Calculated properties

Ca2Al2O5 (Ima2); DFT-r2SCAN; max. principal κL (300 K, BTE, r2SCAN): 6.20 W/(m·K)
N1 O1 Zr4 (P-3m1, #164); DFT-r2SCAN; intrinsic resistivity at 300 K: 51.1 uOhm cm